Computed values

Cu2InCrS4 [Cm], element: Cr / PBEsol+U+V (U and V by linear response) / band gap by PBEsol+U+V: 0.35 eV
HgNiBr4 [No. 166], element: Ni / PBEsol+U+V (U and V by linear response) / band gap by PBEsol+U+V: 1.94 eV